Calculations on LiNiSiO4 (space group Imma) with PBE+U yield a magnetic moment of 0.14 Bohr magnetons per atom. Calculations on MnCl2 (space group Fm-3m) with PBE+D2 (remark: not the ground state) yield a magnetic moment of 1.67 Bohr magnetons per atom. With DFT-PBE, we obtain for BaSrRu2O6 (space group P4/mmm) (biaxial ε∥ = -3%, (001) plane) (remark: doubtful) a magnetic moment of 0.26 Bohr magnetons per atom. Calculations on CoNiSi (space group Amm2) (at the lattice parameters of PtNiSi) with RPBE yield a magnetic moment of 0.32 Bohr magnetons per atom. Calculations on PbFe2TiO6 (space group R3) (-0.5% biaxial strain in the (0001) plane) with DFT-PBEsol yield a magnetic moment of 0.00 Bohr magnetons per atom. Calculations on Hf2VN3 (space group P2/m) (biaxial ε∥ = -1.2%, (001) plane) with DFT-PBEsol yield a magnetic moment of 0.19 Bohr magnetons per atom. With DFT-PBE, we obtain for NdLaCo10 (space group Pmmm) (biaxial ε∥ = -1.5%, (100) plane) a magnetic moment of 1.39 Bohr magnetons per atom. With rSCAN, we obtain for Mn5Cu3 (space group I4/mmm) (remark: not the ground state) a magnetic moment of 2.21 Bohr magnetons per atom. With DFT-PBE, we obtain for ScVCu2 (space group P4/mmm) a magnetic moment of 0.39 Bohr magnetons per atom. Calculations on Mn5FeSn2 (space group Amm2) with r2SCAN+rVV10 yield a magnetic moment of 2.65 Bohr magnetons per atom. Calculations on Fe2CoZn7O10 (space group P1) with PBE+U yield a magnetic moment of 0.15 Bohr magnetons per atom. With DFT-PBEsol, we obtain for WCrN2 (space group P3m1) a magnetic moment of 0.42 Bohr magnetons per atom. With DFT-PBE, we obtain for NdY2O4Cl (space group P4/mmm) a magnetic moment of 0.37 Bohr magnetons per atom. With DFT-r2SCAN, we obtain for ScAgCoF6 (space group P321) a magnetic moment of 0.33 Bohr magnetons per atom. With DFT-PBEsol, we obtain for hcp nickel (uniaxial strain ∥ [1-100]: +0.8%) a magnetic moment of 0.64 Bohr magnetons per atom. Experiment gives unstrained Ni (Fm-3m) a saturation moment per atom of 0.606 μB (extrapolated to 0 K). Calculations on MnCu3 (space group Cmmm) (uniaxial strain ∥ [010]: +1.5%) with DFT (LDA) (remark: not the ground state) yield a magnetic moment of 0.86 Bohr magnetons per atom.